| Crystal | Symmetry | Case | Method | Remark | Result | measured |
|---|---|---|---|---|---|---|
| Ge3N2 | R-3m | - | HISS | - | electronic DOS in a window of about ±0.2 eV centered on the Fermi energy 0.174 states/eV per atom | - |
| strontium magnesium sulfide (Sr₂MgS₃) | P-3m1, trigonal | - | TASK | - | direction-averaged hole mass mh (harmonic mean) 0.649 m_0 | - |
| rock salt InP | Fm-3m, cubic | - | HISS | - | calculated E_gap 0.00 eV | InP (phase not stated): band gap = 1.34 eV (direct, optical) |
| YSbO₄ | P2₁/c, monoclinic | - | B1WC | - | calculated min. direct gap 3.771 eV | - |
| indium aluminum nitride (InAl₂N₃) | I-4m2, tetragonal | - | DFT-HSE06 | - | calculated min. direct gap 2.955 eV | - |
| intermetallic Pt₂Al₃ | I4/mmm, tetragonal | on the lattice of Co2Al3 | DFT-PBEsol | - | calculated E_gap 0.00 eV | - |
| AgAlTeSe | Pm | - | PBEsol+D3(BJ) | doubtful: it includes the strain energy of another functional's geometry | mixing energy relative to AgAlTe₂ and AgAlSe₂ in the Pmn21 structure 14.92 meV/atom | - |
| NbAsP | C2/m, monoclinic | - | SOGGA | - | formation enthalpy -0.70 eV per atom | - |
| intermetallic LaAlSn₂ | P-3m1, trigonal | - | DFT-PBEsol | - | resistivity ρ at 300 K 83.0 μΩ·cm | - |
| intermetallic ScTiFe₄ | F-43m, cubic | - | DFT (LDA) | doubtful | electronic DOS in a window of about ±0.2 eV centered on the Fermi energy 0.949 states/eV per atom; spin polarization near EF 13.79 %; largest local magnetic moment (spin contribution) 1.704 μB | - |
| tantalum tungsten titanium carbide (Ta₂WTi₂C₅) | P3m1, trigonal | on the lattice of Ta2WMo2C5 | WC | - | electronic DOS in a window of about ±0.2 eV centered on the Fermi energy 0.599 states/eV per atom | - |
| intermetallic ScZnNiIn | F-43m, cubic | - | DFT-r2SCAN | - | resistivity ρ at 300 K 25.7 μΩ·cm | - |
| HfZr₂S₂Se₄ | P3m1, trigonal | at 3 GPa | HISS | - | calculated min. direct gap 2.005 eV | - |
| V₆GeSn | Pm-3, cubic | - | DFT-PBEsol | - | bulk elastic modulus 187 GPa | - |
| scandium zirconium vanadium phosphide (ScZrV₂P₂) | I4mm, tetragonal | - | DFT-PBEsol | without LO-TO splitting | highest Γ-point phonon frequency 379 1/cm | - |
| platinum tin sulfide (PtSn₃S₈) | R-3m, rhombohedral | - | optB86b-vdW | doubtful: it includes the strain energy of another functional's geometry | formation enthalpy -0.55 eV per atom | - |
| HgHCl | P1, triclinic | - | SG4 | - | effective mass of electrons 0.60 m_0 | - |
| platinum germanide (PtGe) | P3m1, trigonal | on the lattice of SnGe | vdW-DF3-opt1 | - | electronic DOS in a window of about ±0.2 eV centered on the Fermi energy 0.896 states/eV per atom | - |
| yttrium scandium aluminum nitride (Y₂Sc₂AlN₅) | Immm, orthorhombic | - | DFT-PBEsol | doubtful: the gap is so narrow that the bands may be inverted | effective mass of electrons 0.26 m_0 | - |
| intermetallic SrTiPt₂Ga | I-4m2, tetragonal | - | PBEsol+DMFT | - | largest long-lived d-shell local moment in the paramagnetic state 0.310 μB; maximum instantaneous local moment of a d shell 1.625 μB; quasiparticle mass enhancement factor m*/mb 1.147 | - |
| Sc2HfZnN | P4/mmm | on the lattice of Sc2TiZnN | N12 | - | electronic DOS in a window of about ±0.2 eV centered on the Fermi energy 0.385 states/eV per atom | - |
| scandium aluminum silver selenide (ScAl₄AgSe₈) | R3m, rhombohedral | - | PET-MAD-S 1.6 (machine-learned potential) | - | mean atomic volume 22.6 Å³ per atom | - |
| Cu₂GeS₃ | Cmc2₁, orthorhombic | - | DFT-r2SCAN | - | mean atomic volume 18.3 Å³ per atom | - |
| magnesium vanadium oxide (Mg₃V₂O₈) | Cmce, orthorhombic | +2.4% uniaxial strain along [001] | DFT-r2SCAN | - | lowest optical-branch frequency at the BZ center (negative for an imaginary mode) 142.0 1/cm; mean clamped-ion dielectric constant 3.551; directionally averaged long-wavelength refractive index 1.884 | - |